{"compound": "Sc4ZrN5", "space_group": "Cmmm, orthorhombic", "method": "r2SCAN", "net moment [μB per atom]": 0.00}
{"compound": "Sc3Hf4Co4Cu3Sn3Sb4", "space_group": "Imm2", "method": "r2SCAN", "energy of formation [eV per atom]": -0.64}
{"compound": "AgS2", "space_group": "Pbcm, orthorhombic", "method": "r²SCAN+rVV10", "density [g/cm³]": 4.19, "energy above competing phases [meV/atom]": 130, "cohesive energy [eV/atom]": 3.07, "states at Fermi level [per eV per atom]": 0.41}
{"compound": "UB6O12", "space_group": "R-3, rhombohedral", "method": "r²SCAN+rVV10", "density [g/cm³]": 3.21, "energy above competing phases [meV/atom]": 98, "cohesive energy [eV/atom]": 6.73}